Simulation summary

HSE06 gives a film, in (110) orientation, of MgZrAg (thickness: approx. 12 Å, indexing: ordered cell, substitution: Cu for outermost Ag) (remark: doubtful) an electron work function of 3.9 eV.
PBEsol predicts that S substituting for N (3-fold site) in SrN6 in Fddd (1 in 36) has a net spin magnetisation per cell of 1 μB and a largest local magnetic moment (spin contribution) of 0.170 μB.
r²SCAN predicts that the tetragonal NbRu₅Al₄(101) surface in #123 (8.9 Å thick layer) has an electron work function of 4.0 eV.
PET-OMAD-S (machine-learned potential) predicts that orthorhombic MgIrZn₂ in #69 has an average volume per atom of 14 Å³ per atom.
HISS gives the (11-20) surface of SrVZnF6 in P312 (8.1 Å film) an electron affinity of 2.1 eV.
PBEsol predicts that a neutral C vacancy (site 1 of 4) in SnSi3C2Ge2 in P3m1 (48-atom cell, from the pure elements) has a formation enthalpy of -0.1 eV.
vdW-DF-cx gives a neutral Sb-on-Sn antisite defect in rhombohedral Pd₃AuSn₂Sb₆ in #148 (vs. pure elements, 24 atoms/cell) (remark: doubtful: it includes the strain energy of another functional's geometry) a formation enthalpy of -0.1 eV.
r²SCAN gives the orthorhombic Sc₃P₂(010) surface in #62 (3.7 Å thick layer) a mean distance to the closest neighbouring atom of 2.554 Å, a film thickness (nucleus to nucleus) of 2.646 Å and a shortest interatomic distance d_min of 2.489 Å.
PET-MAD-S 1.6+D3(BJ) (machine-learned potential) gives the rhombohedral Cd₃HgS₂Se₂(112̄0) surface in #160 (10.5 Å thick layer) a surface energy of 0.5 J/m2.
MACE-MPA-0 (machine-learned potential) predicts that the hexagonal Ru₃Co(101̄0) surface in #194 (13.7 Å thick layer) has a surface energy of 2.6 J/m2.
PBEsol predicts that Hf substituting for Ti (site 1 of 3) in Ti5Rh3 in P4/mmm (1 in 20) has a ΔE_sub of 0.1 eV.
HISS gives the orthorhombic NbNiAs(100) surface in #62 (6.2 Å thick layer) a computed band-gap energy of 0.0 eV.
r²SCAN predicts that monoclinic Ga₆AlAs₄Sb₃ in #8 has a computed electronic gap between occupied and empty levels of 0.000 eV.
r2SCAN+D3(BJ)-ATM gives a neutral Sc-on-Au antisite defect in cubic YScAuAg in #216 (vs. pure elements, 32 atoms/cell) a formation enthalpy of 2.4 eV.
HSE06 predicts that Bi substituting for S (site 3 of 3) in CdS in R3m (1 in 12) (remark: doubtful) has a net spin magnetisation per cell of 1 μB.
HSE06 gives the (001) surface of IrCo in I41/amd (5.6 Å film) a total magnetic moment per atom of 1.4 μ_B/atom.